First-principles data

## U3O8 (triuranium octoxide) (P-62m)
r²SCAN results
remark: doubtful; without LO-TO splitting
highest-frequency Γ mode without LO–TO splitting: 485 cm⁻¹

## WReSeS3, two-dimensional structure, -1% uniaxial strain along a shortest lattice vector
r²SCAN results
average DOS within approximately ±0.2 eV of the Fermi level: 0.466 states/eV per atom
strain energy: 0.817 meV per atom
uniaxial stress (tension positive): -0.889 N/m

## Hf2RuPdP2 (I-42d)
GGA-PBEsol results
effective mass of electrons: 0.43 m_0

## C5H3I2N (Fmm2)
mTASK results
theoretical min. direct gap: 4.486 eV

## SmTi2FeN (P4/mmm), at 3 GPa
MACE-MPA-0 (machine-learned potential) results
volume: 16.5 Å³ per atom

## HfBi2 (Pnma)
BEEF-vdW results
average DOS within approximately ±0.4 eV of the Fermi level: 0.343 states/eV per atom

## Mn3Fe2Co2 (R3m)
optPBE-vdW results
average DOS within approximately ±0.2 eV of the Fermi level: 1.525 states/eV per atom

## Ti2NbCo6Ni3 (R3m), -0.5% biaxial strain in the (11-20) plane
PET-OMat-S (machine-learned potential) results
strain energy: 0.666 meV per atom
avg. in-plane stress (+ = tension): -1.819 GPa

## Ir5Pt (Cmmm)
SevenNet-l3i5 (machine-learned potential) results
B_0: 329 GPa

## C18H10Br2N2O4 (P21/c)
r2SCAN+D3(BJ) results
remark: doubtful: the cell's symmetry or starting geometry may have kept it from a lower structure
lowest zone-center optical phonon frequency (negative if imaginary): 28.84 cm⁻¹

## Pd3CoPtNi5 (Pm), -1.5% biaxial strain in the (001) plane
EAM (force field) results
volume: 12.4 Å³ per atom

## Ni2Mo2Si3Ge (P4mm)
PET-OMat-S (machine-learned potential) results
formation enthalpy: -0.14 eV atom⁻¹

## In3Al3P4As2 (P3m1), +1% biaxial strain in the (0001) plane
r²SCAN results
volume: 24.2 Å³ per atom

## Sc4FeSeS2 (P2/m)
GGA-PBEsol results
theoretical bandgap: 0.00 eV

## Mn4FeIr3 (I4/mmm)
HSE results
theoretical bandgap: 0.00 eV

## TaW5Mo4 (P4/mmm), -1.5% biaxial strain in the (001) plane
r2SCAN-L results
spectral reflectance at 589 nm: 58.19 %
real part of the complex refractive index at 589 nm: 3.662
optical constant k at λ = 589 nm: 3.647
real part of the complex refractive index at 193 nm: 1.073
optical constant k at λ = 193 nm: 3.256